First-principles data

Crystal  Space group  Case  Theory  Result
triclinic CuInIBr3  P1, No. 1  -  r2SCAN+rVV10  volume 31.8 Å³ per atom
Rb2NpPuS4  P2/m  237Np Mössbauer spectrum  r2SCAN+rVV10  isomer shift against NpAl2 (Np) 21 mm/s